Simulation summary

Task: estimate the rev-vdW-DF2//r2SCAN+rVV10 result for the etch step (*N)2(*NH)SiF + HF(g) + NH3(g) → (*N)2SiF2···*NH2 + NH3(g) (HF adding across the Si-N back bond (to *NH), with NH3 as the proton's relay) on (0001) surface of β-Si3N4 with 6.0 OH nm⁻² and 6.0 NH nm⁻² (1.50 nm² cell) (remark: not checked against measurements; a proton is already shared or passed in the adsorbed state; the surface is metastable, as it has a lower form).
Answer: E_ads of both molecules together before reaction (negative if bound) -1.42 eV